Computed values

Q: What does LDA give for ordered PbS₀.₈Te₀.₂ (space group P3m1, trigonal)?
A: The hole effective mass m_h* harmonically averaged over directions is 0.613 m₀.

Q: What does LDA give for VNi₂Sn intermetallic (space group Fm3̄m, cubic) (lattice parameters set to NbNi₂Sn values)?
A: The near-Fermi-level density of states (DOS, window half-width ≈ 0.2 eV) is 1.264 states/eV per atom, the average Fermi velocity is 1.869 10⁵ m/s, the degree of spin polarisation around E_F is 46.33 % and the largest local spin magnetic moment μ_spin is 0.546 μ_B.

Task: estimate the PBEsol result for HgNa₂SiS₃Se (space group Cm, monoclinic).
Answer: lowest Γ-point phonon frequency excluding acoustic modes (imaginary reported as negative) 47.41 1/cm, mean electronic dielectric constant ε_∞ 5.808 and static refractive index n(0) averaged over directions 2.410

Q: What does HISS give for Sn4GeTe5 (space group I4) (+3.38% shear strain between [100] and [001])?
A: The calculated E_g^dir is 0.545 eV, the strain energy is -4.746 meV atom⁻¹ and the shear stress is -0.119 GPa.